compound	space group	case	theory	remark	result
AgSb3	R-3m, no. 166	(11-20) facet, slab thickness = 12.6 Å	PET-OMAD-S (machine-learned potential)	doubtful: the cell's symmetry or starting geometry may have kept it from a lower structure	γ_surf 0.48 J/m^2
VCo5	C2/m, no. 12	-	DFT (PBEsol)	doubtful	volume per atom 10.5 Å3/atom